{"formula": "the gas-phase reaction Mg(vinyl)Cl → MgCl + vinyl", "xc": "PBE0-D3(BJ)", "R(Mg-C_LG) in the reactant, LG = leaving group [Å]": 2.055, "summed Wiberg-Mayer bond order to the departing ligand": 0.52, "relaxed force constant (1/compliance constant) of the scissile bond [N/m]": 182, "QTAIM charge of the leaving ligand in the reactant [e]": -0.76, "electronic bond dissociation energy without fragment relaxation [kJ mol⁻¹]": 316}
{"formula": "gas-phase reaction Mg(nPr)2 → Mg(nPr) + nPr", "xc": "PBE0-D3(BJ)", "R(Mg-C_LG) in the reactant, LG = leaving group [Å]": 2.107, "summed Wiberg-Mayer bond order to the departing ligand": 0.48, "relaxed force constant (1/compliance constant) of the scissile bond [N/m]": 148, "QTAIM charge of the leaving ligand in the reactant [e]": -0.77, "electronic bond dissociation energy without fragment relaxation [kJ mol⁻¹]": 271}